First-principles data

At the r²SCAN+rVV10 level, one P atom on free-standing pristine monolayer 1H-MoS2 (remark: r2SCAN+rVV10 missed the one such barrier measured) shows an energy at the permeation saddle point (free-atom limit taken as zero) of 2.36 eV.
At the DLPNO-CCSD(T)/CBS//B3LYP-D4 plus ωB97M-V/SMD solvation with no outer waters level, the reaction [Au(C2H3O2)(H2O)] + C2H3O2⁻ ⇌ [Au(C2H3O2)2]⁻ + H2O in aqueous solution (ligand, in any protonation state: acetate) (remark: the same calculation in ωB97M-V/SMD missed its lab check; the method's mean absolute error on like measurements is 9.5 log units) shows a log10 of the complex formation constant at 25 °C of 8.0.
At the DD-PBE0 on HSE06 geometries level, Mg at the Ga position neighboring H at an interstitial site in zincblende GaAs [#216] (charge -1, spin 1/2, about Cs symmetry, nucleus: Ga with 4 As at 2.41 to 2.47 Å, 4.86 Å from the atom with the most spin) (remark: this charge is never the stable one; not fully relaxed) shows a spin density integrated over the atom's Voronoi cell of 0.027 electrons.
According to r2SCAN meta-GGA, N at the O position neighboring Y at the Zr position in ordered Hf0.5Zr0.5O2 [#7] (polar orthorhombic phase, Hf and Zr in alternate (001) planes, charge +3, at a 3-fold site of O, C1 symmetry, local vibrational mode: the 2nd highest of 2, mainly a stretch of O-N) (remark: its lab check passed, but had no case like this) has an isotopic shift in harmonic frequency on replacing the defect's ¹⁴N with ¹⁵N of -20.4 cm^-1 and a Δω_harm (¹⁶O → ¹⁸O at an O site 1.36 Å from the defect N) of -15.9 cm^-1.
At the r²SCAN+rVV10 on r²SCAN geometries level, one impact of a neutral 25 eV F atom on p(2×2)-reconstructed clean Si(100) with buckled dimers (impacting along the normal, in-plane distances 1.79 Å from the uppermost Si and 0.84 Å from an Si 1.4 Å below the top, at 0 K, when the force on the projectile peaks) (remark: not checked against measurements; one trajectory, not a mean) shows a potential energy relative to the slab at rest and the projectile at infinity of 5.12 eV.
According to ωB97M-V//ωB97X-D3(BJ), the gas-phase dissociative electron attachment e⁻ + SbCl2(NEtMe) → SbCl(NEtMe)⁻ + Cl (remark: not checked against measurements) has a thermochemical threshold at 0 K of 1.92 eV.
According to binary-encounter-Bethe (BEB) theory on G0W0 levels//ωB97X-D3(BJ), gaseous GeH3(SiMe3) (name: (trimethylsilyl)germane) (remark: not checked against measurements) has a position of the maximum in the electron ionisation cross-section of 64 eV.
According to r2SCAN meta-GGA, interstitial Zn at the Al core of the 30° Shockley partial in AlP [F-43m] (Burgers vector 1/6⟨112⟩, line along ⟨110⟩, glide plane (111), core structure: glide set, with its core atoms paired along the line, one defect per 15.5 Å of line) (remark: this method missed its lab check in Si; includes the potential of a charged line, which depends on the cell) has an Eb to the dislocation (q = +2, Eb > 0 attractive) of 1.16 eV and an Eb to the dislocation (q = +1, Eb > 0 attractive) of 1.32 eV.
At the RPBE//rev-vdW-DF2 level, Ti(N(CH3)2)2Cl2 adsorbed on Al-terminated Al3Ti(110) precovered with 8.6 Cl per nm² (simulation cell of 1.4 nm² in the surface plane) (remark: the same calculation in rev-vdW-DF2 missed its lab check on clean surfaces; the surface itself rearranges; may include a further rebuilding of the surface; the layer is metastable; it binds differently on the clean surface) shows a change in adsorption energy relative to the clean surface (positive = weaker binding) of 0.48 eV.
At the r²SCAN+rVV10//rev-vdW-DF2 level, the reaction (CH3)3CNH2* → CH3C(CH2)(CH3)NH2* + H* on Ru(0001) precovered with 5.9 Cl per nm² (1.02 nm² cell) (remark: the same calculation in rev-vdW-DF2 missed its lab check on clean surfaces' barriers) shows an ETS − EIS, with the adsorbed reactant as initial state of 0.93 eV and an ETS(covered) − ETS(clean), both relative to the gas phase of 0.52 eV.
According to HSE06 hybrid DFT, O vacancy with added H near the amorphous HfO2/amorphous SiO2 interface (model 2) (d_int = 1.0 Å (in a-HfO2, from interface #1)) (remark: one site in one model; a lower structure may be missing; the passivant doesn't stay bonded at the defect; its depth differs with its charge; not checked against measurements) has an energy required to remove the H atom to a free neutral atom at fixed defect charge +2 of 1.69 eV.
According to B2GP-PLYP-D3(BJ)//ωB97X-D3(BJ), the gas-phase ion-pair formation e⁻ + Co(acac)(CO) → Co(acac)⁻ + CO⁺ + e⁻ (acac: acetylacetonato) (remark: not checked against measurements) has a thermochemical threshold at 0 K of 16.09 eV.
At the optB88-vdW//rev-vdW-DF2 level, cyclo[C(CH3)(NCH3)N(CH3)Si]* on Co(0001) (remark: the same calculation in rev-vdW-DF2 missed its lab check) shows a formation energy ΔEf with respect to gaseous CH4, NH3, SiH4 and H2 of 3.06 eV.
At the RPBE level, NiSi2(111) (Si-terminated)/WC-type TaN(0001) (Ta-terminated) CSL interface with S in place of Ni (1 solute per 0.88 nm², 7:12 surface unit cell match, twist angle 10.9°, TaN strain -1% and -1%) (remark: the same calculation in r2SCAN missed its lab check; an idealized interface, with no sites tried inside the TaN; the conductor would break within itself first) shows an effect of solute on work of separation, per solute atom, Rice-Wang (positive = cohesion-enhancing, negative = embrittling), NiSi2-side fracture surface carrying the solute of -1.05 eV.
According to r²SCAN+rVV10, the reaction O-Ni(C5H5)* + HCOOH → O-Ni(O2CH)* + CpH (co-reactant's ligand exchange; following O-H* + NiCp2 → O-Ni(C5H5)* + CpH; the grafted Ni is bonded to one O of the surface) on SiO2(101) surface (α-cristobalite) bearing 4.9 OH/nm² as single silanols (1.63 nm² slab cell) has a qB(reacting Ni, TS) of 0.98 e and a qB(reacting H, TS) of 0.40 e.
According to DFT (PBEsol), P substituting for Ru at the coincidence interface of RuAl(110) with N-terminated TiN(111) (one solute atom per 1.64 nm², matched at 13:21 surface cells, rotated by 11.3°, TiN strained by 1.7% and -1.2%) (remark: the same calculation in r2SCAN missed its lab check; an idealized interface, with no sites tried inside the TiN) has an effect of solute on work of separation, per solute atom, Rice-Wang (positive = cohesion-enhancing, negative = embrittling), RuAl-side fracture surface carrying the solute of -0.65 eV.
According to r2SCAN meta-GGA, an O atom (bonded to 3 In and 2 Zn at 2.09 to 2.32 Å) in a-In-Zn-O (cation ratio In:Zn = 1:1) (defect-free, melt-quenched sample 6) (remark: such values missed their lab check; a learned potential made the glass) has a nuclear quadrupole coupling constant C_Q of ¹⁷O of 1.02 MHz and an EFG asymmetry parameter η of 0.82.
At the r²SCAN-D4/SMD//B3LYP-D4 level, the aqueous oxidation of the Si-H bond of SiH2(CH3)-H (a cluster model of hydrogen-rich SiC or SiCO) by peracetic acid (stepwise oxidative pathway, 1 M etchant, 3 added explicit waters) (remark: this method missed its lab check; the change with temperature is unreliable) shows a log10 of the reaction rate per bond in 1/s from the Eyring equation at 80 °C with 1 M etchant of -5.9.
At the r²SCAN+rVV10 level, the band of the antisymmetric C-H stretch of CH3 bonded to three Mo (the higher in wavenumber of 2 such; one mode per cell) at the reacting site after the step AlMe3 → AlMe2* + Me* on bare molybdenum (110) substrate (lateral cell size 1.1 nm²) (remark: not checked against measurements; the product may have lower forms) shows an IR intensity per cell from the dynamic dipole normal to the surface of 0.3 km/mol.
According to PBE0-D3(BJ)/SMD//B3LYP-D4, the aqueous cleavage of the Si-Si bond of SiH(OSiH3)2-SiH3 (a cluster model of silicon's native oxide) by HF2⁻ with NH4⁺ (3 further explicit waters, etchant at 1 mol/L, its parts already together, associative path) (remark: this method missed its lab check; B3LYP-D4 and ωB97M-V disagree, so the saddle may be misplaced) has an overall free-energy barrier ΔG‡ (25 °C, largest climb from the reactants or any earlier minimum) of 78.8 kJ mol⁻¹ and a log10 of the per-bond transition state theory rate in s⁻¹ at 25 °C with 1 M preformed etchant complex of -1.0.
According to harmonic transition-state theory on optB88-vdW//rev-vdW-DF2, the reaction CH2C(C)CH* → CH2CC* + CH* on Al/Ru-terminated RuAl(110) (remark: the same calculation in rev-vdW-DF2 missed its lab check on barriers) has a log10 of the forward rate constant in s⁻¹ at 200 °C of 9.0, a log10 of the forward rate constant in s⁻¹ at 300 °C of 9.8, a log10 of the forward rate constant in s⁻¹ at 400 °C of 10.3 and a log10 of the reverse rate coefficient in s⁻¹ per surface site at 300 °C, for unit coverages of the reacting species of 3.8.
According to PBEsol ΔSCF on r²SCAN+rVV10 geometries, a Ti atom (in C9H21O3Ti; bonded to 3 O, and to O of the surface) of the adsorbed product of the step O-H* + Ti(OiPr)4 → O-Ti(OiPr)3* + iPrOH on hydroxylated wurtzite ZnO(10-10), with 3.0 terminal OH, 3.0 bridging OH and 3.0 H2O per nm² (coverage 0.75 per nm²) (remark: not checked against measurements; the product may have lower forms; less sure, as electrons probably drifted into a level that the hole pulls down; less sure for a transition metal in a compound) has a core-level Ti 2p3/2 binding-energy shift (relative to Ti bonded to 4 O in gaseous Ti(OiPr)4) of -1.02 eV.
At the optB86b-vdW level, a bilayer of GaSe-type Ga2SSe (Se-Ga-Ga-S from the bottom) on ZrS2 in AbC BaaB stacking (site order bottom to top, uppercase = anion, coherently strained layers) (remark: not checked against measurements) shows a vacuum-aligned VBM (upper-side vacuum) of -6.243 eV and a conduction band edge with respect to the vacuum level above the slab of -5.689 eV.
At the HSE06 on r²SCAN geometries level, an In atom (bonded to 4 O and 1 H; to 5 O without the defect; 2.12 Å from the defect) at an O vacancy holding two H (charge +2; as one H on metal and a hydroxyl; the missing O was bonded to 3 In; nearest metals In at 2.1 Å, In at 2.1 Å, In at 2.2 Å, In at 3.0 Å and In at 3.5 Å) in non-crystalline In–Ga–Zn oxide with [In]:[Ga]:[Zn] = 4:1:1 (remark: such values missed their lab check, which had only other elements; a learned potential made the glass; the structure isn't a minimum in HSE06) shows an indium-115 quadrupolar coupling C_Q of -252 MHz.
At the HISS level, the Al self-interstitial in corundum (Al2O3) (total magnetization (μB): 1 for q = 0, 0 for q = -1, metastable minimum for q = -1) (remark: such values missed their lab check) shows a vertical photoionization energy for electron emission from charge state -1 of 2.93 eV and a vertical transition energy for radiative hole capture, initial charge state -1 of 6.51 eV.
At the G0W0@ωB97X-D3(BJ)//ωB97X-D3(BJ) level, gaseous Te(SiH3)Cl (name: chloro(silyl)tellurium) shows an electron binding energy of occupied level 1, numbered downward from the highest with degenerate levels taken together of 8.6 eV.
At the transition-state theory on r²SCAN+rVV10 level, a single In adatom at a square-microfacet (A-type) step on the Os(0001) surface (remark: this method missed its lab check on barriers) shows a rate constant k(25 °C) per path for hops along the step's lower edge of 12000 s⁻¹, a rate constant k(100 °C) per path for hops along the step's lower edge of 550000 s⁻¹, a rate constant k(250 °C) per path for hops along the step's lower edge of 4.6e+07 s⁻¹ and a rate constant k(400 °C) per path for hops along the step's lower edge of 5.3e+08 s⁻¹.
At the r²SCAN on HSE06 geometries level, F at the O position neighboring Ga at the Zr position in monoclinic ZrO2 [#14] (charge -1, spin 1/2, on the O site with 3 Zr at a mean 2.09 Å, about C1 symmetry, nucleus: Zr with 7 O at 2.03 to 2.30 Å, 3.44 Å from the atom with the most spin) (remark: this charge is never the stable one; the isotropic part lacks core polarization; in a test radical the isotropic part was over 25% off the all-electron value) shows a ⁹¹Zr anisotropic hyperfine coupling constant b (A∥ = a + 2b) of 0.52 MHz.
According to HSE06 hybrid DFT, K at an interstitial site in triclinic ordered GeSe0.75S0.25 [#2] (ordered phase of the alloy) (remark: the guest may have taken a host atom's site; this charge state isn't settled) has a K–S nearest-neighbour bond length for charge -1 of 2.95 Å.
According to RPBE//rev-vdW-DF2, the reaction Ir(Me-amd)(CO)2* → Ir(CH3NC(CH3)NCH2)(CO)2* + H* on Ir(111) precovered with 7.4 Si per nm² (1.61 nm² cell, Me-amd: N,N'-dimethylacetamidinate) (remark: the surface itself rearranges) has an ETS − EIS, with the adsorbed reactant as initial state of 1.19 eV and a transition-state energy referenced to the vapour-phase reactant of -0.16 eV.
According to r²SCAN+rVV10, Si_S in free-standing monolayer 1T-PtS2 has a preferred charge state when the Fermi level lies at the middle of the band gap of 0.00 e.
At the HISS level, C on Si's site near the interface of nitrided SiO2 on the polar faces of 4H-SiC (0.7 Å into the 4H-SiC from interface 1, the Si face, (0001), of 4H-SiC against nitrided SiO2, at a site bonded to 3 C + 1 N) (remark: one site in one model; the same calculation in HSE06 missed its lab check) shows a +1/0 CTL referenced to the 4H-SiC VBM of 0.80 eV and a 0/-2 CTL referenced to the 4H-SiC VBM of 3.57 eV.